Computed values

Compound  Space group  Case  Method  Remark  Result
interstitial H near the Al2O3/Si(001) interface  -  7.9 Å into the Si from interface 2, the lower (001) face of Si against Al2O3, bonded to 2 Si at charge +1, bonded to 1 Si at charge -1, Fermi level at the VBM of Si, against H2 molecules  HISS  one site in one model; not checked against measurements  formation energy (charge +1) 0.69 eV; formation energy (charge 0) 1.77 eV; formation energy (charge -1) 2.79 eV
bare Rh(111) surface  -  N atom (in C4H13NSi2; bonded to H and 2 Si, and to Rh of the surface) of reacted SiMe3(NHSiMe3) (split into C4H13NSi2 (on Rh) and 2 × CH3 (on Rh)), adsorption density 1.01 nm⁻²  r2SCAN on r2SCAN+rVV10 geometries  other products may be lower  Bader charge of N (ground state) -1.83 e; Bader charge of N (with the core hole, counting its charge) -1.56 e; adsorbate's gain of Bader electrons with the core hole (which overstates the charge transfer) 0.73
amorphous Si3N4 with 4.3 NH2 and 4.3 NH per nm²  -  (dimethylamino)dimethyl(octyl)silane adsorbed, 2.33 nm² cell, gas at 10 Pa  transition-state theory on r2SCAN+rVV10  not checked against measurements; one patch of a glass that a learned potential made; the slab has a lower form  log10 of the equilibrium fractional coverage by the intact molecule, ignoring reactions (250 °C) -6.4
bare Ir(111) following sulfur adsorption, 5.2 × 10¹⁴ cm⁻² S added  -  removal of one surface atom as Ir(g), lateral cell area of 0.76 nm²  RPBE//r2SCAN+rVV10  not checked against measurements; an upper bound  removal energy (at the easiest site found, with any ligands taken from the surface) 8.02 eV
Ta  Im-3m  free-standing 1.81 nm thick (111) film, 19 atomic layers  PBEsol on rescaled r2SCAN geometries  not checked against measurements  excess energy over the bulk crystal (0 K) 0.369 eV/atom; excess energy per nominal surface area (0 K) 3.01 J/m²
HCl adsorbed on Si(100)-(2×1), with one Cl on each dimer atom  -  coverage 0.85 per nm², intact  RPBE-D3//r2SCAN+rVV10  not checked against measurements  adsorption energy (negative if bound) -0.14 eV
SiF3 on the Si-terminated C49-TiSi2(021) surface (a < c < b)  -  -  r2SCAN+rVV10//rev-vdW-DF2  the same calculation in rev-vdW-DF2 missed its lab check  formation energy (against HF(g), SiH4(g) and H2(g)) -4.82 eV
isolated neutral Kr–Pb atom pair  -  lowest electronic state found, relative to the separated-atom limit  scalar-relativistic CCSD(T)  not checked against measurements  interaction energy (0.5 Å apart) 3504.5 eV; interaction energy (0.6 Å apart) 1908.3 eV; interaction energy (0.7 Å apart) 1123.9 eV; interaction energy (0.8 Å apart) 687.2 eV; interaction energy (0.9 Å apart) 427.2 eV; interaction energy (1 Å apart) 271.8 eV
CuHfSiAs  P4/nmm  r²SCAN geometry  r2SCAN with spin–orbit coupling + Boltzmann transport with a constant mean free path  not checked against measurements  transverse orbital magnetoresistance Δρ/ρ (averaged over three axes, with field times mean free path at 100 T nm) 2.9 %; transverse orbital magnetoresistance Δρ/ρ (averaged over three axes, with field times mean free path at 1000 T nm) 100 %; longitudinal orbital magnetoresistance Δρ/ρ (averaged over three axes, with field times mean free path at 100 T nm) 1.5 %; longitudinal orbital magnetoresistance Δρ/ρ (averaged over three axes, with field times mean free path at 1000 T nm) 46 %
amorphous In-Ga-Zn oxide (In:Ga:Zn = 4:1:1)  -  O atom (bonded to 2 In and 1 Ga at 1.86 to 2.20 Å), defect-free, quenched sample 4  LAK on r2SCAN geometries  such values missed their lab check; a learned potential made the glass; the sign means little, as η is near 1  quadrupole coupling C_Q of ¹⁷O -5.08 MHz
Pt adatom on Ni(111)  -  -  RPBE  -  distance to the nearest Ni atom (at the easiest hop's saddle) 2.39 Å; height above the clean surface's outermost atom (at the easiest hop's saddle) 1.91 Å; Bader charge (at the easiest hop's saddle) -0.40 e; magnitude of its Hirshfeld spin moment (at the easiest hop's saddle) 0.41 μB
OH-terminated a-SiO2, 4.1 OH/nm²  -  etch step (*O)3Si(OH) + HF(g) → (*O)2SiF(OH) + *OH (HF breaking the Si-O back bond), one Si at the site coordinated before the step to O at 1.59, 1.61, 1.64 and 1.65 Å, 1.45 nm² simulation cell  rev-vdW-DF2//r2SCAN+rVV10  r2SCAN+rVV10 missed its lab check on barriers; a higher saddle may lie on the way; one patch of a glass that a learned potential made; one site of one small amorphous model; the surface is metastable, as it has a lower form  activation barrier (from the adsorbed state) 1.39 eV; transition-state energy (relative to the separated reactants) 0.69 eV; reverse barrier 0.77 eV
the reaction CH2CHCHCH* → CHCHCHCH* + H* on Mo(110)  -  -  harmonic transition-state theory on optB88-vdW//rev-vdW-DF2  the same calculation in rev-vdW-DF2 missed its lab check on barriers  log10 of the forward rate constant in s⁻¹ (200 °C) 10.8; log10 of the forward rate constant in s⁻¹ (300 °C) 11.2; log10 of the forward rate constant in s⁻¹ (400 °C) 11.5; log10 of the backward rate constant in s⁻¹ (300 °C, per site at unit coverages) 4.9
removal of one neutral iodine atom from CFBr2I⁺ in vacuum to leave CFBr2⁺  -  -  ωB97M-V//ωB97X-D3(BJ)  not checked against measurements  dissociation energy at 0 K 0.07 eV
one Mn atom on free-standing graphene with a single C vacancy under 2% biaxial tensile strain  -  adsorbed state, relaxed  r2SCAN+rVV10  this method missed its lab check  distance from the sheet's mid-plane 1.01 Å
amorphous In-Ga-Zn oxide (In:Ga:Zn = 1:1:4)  -  O vacancy (charge +1; the missing O was bonded to 4 Zn; nearest metals Zn at 1.9 Å, Zn at 2.1 Å, Zn at 2.3 Å, Zn at 3.1 Å and In at 3.5 Å)  DFT-HSE06  not checked against measurements; a learned potential made the glass  energy relative to the mean of the two neighbouring charge states (positive if this form is never stable) 1.24 eV
amorphous Al2O3 film surface with an areal OH density of 7.2/nm²  -  reaction OH* + MeSH → SMe* + H2O (MeSH = methanethiol), lateral cell area: 1.11 nm²  HSE06-D3(BJ)//r2SCAN+rVV10  not checked against measurements; one patch of a glass that a learned potential made; the product isn't quite the equation's; the slab has a lower form  reaction energy (from the separated reactants to the separated products) 0.00 eV
TiI4/purge/AlH(CH3)2/purge thermal ALD cycle for TiAl on γ-TiAl(110) (Al-terminated)  -  doses: 10 Pa for 2 s then 100 Pa for 10 s, with 5 s purges  a mean-field microkinetic model on RPBE//rev-vdW-DF2 (worse than guessing on published processes)  this model missed its lab check; some by-products' volatility is assumed; saturation is unsure, as dense layers rebuild the surface; the cycles deposit an excess of the co-reactant's metal, with solid C favoured; the co-reactant alone keeps depositing its own metal  net Al growth per cycle (300 °C) 3.8 atoms/nm²; net Ti growth per cycle (300 °C) 0.00 atoms/nm²; net Al growth per cycle (400 °C) 500 atoms/nm²; net Ti growth per cycle (400 °C) 0.011 atoms/nm²
substitutional Mg at the Ir site 0.3 Å below the Al/Ir-terminated IrAl(110) surface  -  -  rev-vdW-DF2  this method missed its lab check on pure metals  substitution energy (Mg taken from solid Mg, Ir returned to solid Ir) 0.15 eV; segregation energy (from the like site 4.4 Å deep, negative if this site is favored) -1.70 eV
a-InGaZnO4 at a low density of 4.75 g/cm³  -  In atom (bonded to 5 O; 3.50 Å from the defect) at interstitial H (charge -1; as a hydroxyl; nearest metals Zn at 2.5 Å, In at 2.6 Å, Zn at 2.6 Å, In at 3.0 Å and Zn at 3.0 Å)  LAK on r2SCAN geometries  such values missed their lab check, which had only other elements; a learned potential made the glass; it may ionize in a larger cell; metals trap two of the electrons, and in HSE06 such forms are almost never as stable as charge +1  quadrupole coupling C_Q of ¹¹⁵In -77 MHz
reaction Ru(acac)2(CO)2(g) + 2 BH3(g) → Ru(s) + 2 BH2OC(CH3)(CHC(CH3)(O))(g) + 1/2 C2H4(g) + CO2(g)  -  acac: acetylacetonate  RPBE//rev-vdW-DF2  this method missed its lab check, putting depositions too far uphill  electronic reaction energy -3.94 eV; reaction free energy with each gas at 1 bar (200 °C) -4.00 eV; reaction free energy with each gas at 1 bar (300 °C) -4.05 eV; reaction free energy with each gas at 1 bar (400 °C) -4.09 eV
Σ19 [1-10] symmetric tilt grain boundary with (331) boundary planes in NiAl (CsCl structure)  -  -  DFT-PBEsol  not checked against measurements; a lower structure may exist  work of separation 2.88 J/m²
adsorbed MoOCl3 on Si-terminated Mo3Si(110)  -  -  r2SCAN+rVV10//rev-vdW-DF2  the same calculation in rev-vdW-DF2 missed its lab check on binding energies  harmonic free energy of adsorption at 10 Pa (200 °C) -1.66 eV; harmonic free energy of adsorption at 10 Pa (300 °C) -1.33 eV; harmonic free energy of adsorption at 10 Pa (400 °C) -1.02 eV
niobium nitride (NbN)  P-6m2  Co diffusing by the vacancy mechanism, substituting for Nb, as a complex with a vacant Nb site  DFT-r2SCAN  this method missed its lab check  activation energy of diffusion at a fixed vacancy concentration 1.88 eV
exchange reaction SiH2Cl2(g) + Al(CH3)3(g) → SiHCl2CH3(g) + AlH(CH3)2(g)  -  -  PBE0-D3(BJ)//ωB97X-D3(BJ)  not checked against measurements  reaction enthalpy at 298 K -16.1 kJ/mol
Hf(NEt2)4 adsorbed on hydroxylated monoclinic HfO2(-111), with 2.3 terminal OH and 2.3 bridging OH per nm²  -  coverage 0.57 per nm², reacted: HfC16H41N4 (with H from the surface, on O)  rev-vdW-DF2//r2SCAN+rVV10  not checked against measurements; other products may be lower  reactive adsorption energy from the gas (negative if exothermic) -1.73 eV
second transition state in the aqueous cleavage of the Si-N bond of SiH3-NHSiH3 (a cluster model of hydrogen-rich nitride or polysilazane) by F⁻  -  3 further explicit waters, etchant at 1 mol/L, associative path; at this point: H transfer  B3LYP-D4/C-PCM  -  Si-N distance (bond to the leaving group) 1.982 Å; magnitude of the imaginary frequency 819 cm-1
gaseous AsH2(OiPr)  -  -  PBE0-D3(BJ)  -  dipole moment 1.34 D; HOMO energy -7.74 eV; computed HOMO-LUMO gap 7.24 eV; zero-point energy 298.9 kJ/mol; standard entropy at 298 K 359 J/(mol K); harmonic wavenumber of the strongest infrared band 2123 cm-1
the aqueous equilibrium [Ni(C2HO4)(H2O)5]⁺ ⇌ [Ni(C2O4)(H2O)4] + H2O + H⁺  -  ligand, in any protonation state: oxalate  ωB97M-V/SMD//B3LYP-D4 with 12 explicit outer waters  this method missed its lab check; the method's mean absolute error on like measurements is 1.6 log units  pKa at 25 °C -2.7; standard Gibbs energy of reaction at 25 °C -15.2 kJ/mol
hybrid organosilica glass (SiCOH) with CH2 substituted for one in four bridging oxygens (simulation cell Si32C16O48H32)  -  one triplet O2 molecule  r2SCAN on r2SCAN+rVV10 geometries  not checked against measurements; the glass is a bond-switching model; the search can miss sites where the gas takes an electron or reacts  barrier to permeation (highest point of the easiest path through the glass, relative to the free gas, median over 5 cells) 0.60 eV; barrier to diffusion (highest point of the easiest path through the glass, relative to the lowest site, median over 5 cells) 0.69 eV
gaseous ZnCl2(NCMe)  -  NCMe: acetonitrile  PBE0-D3(BJ)  -  Zn-Cl distance (centre to ligand) 2.120 Å; Zn-N distance (centre to ligand) 2.105 Å; intrinsic atomic orbital charge on the central Zn 1.39 e; Bader charge on the central Zn 1.17 e
the fcc Cu(111) / 2 atomic planes of hcp Ru(0001) / fcc Cu(111) junction  -  listed from the bottom up, coherent, strained by up to 6.5%, close-packed rows parallel, the two leads aligned  r2SCAN + Landauer transport  this method missed its lab check on sharp joins of pure metals; an idealized interface; a layer is distorted or partly rebuilt  specific resistance 0.854 fΩ m²; mean electron reflection probability 48.8 %; Landauer conductance per area 0.5720 ×10¹⁵ S/m²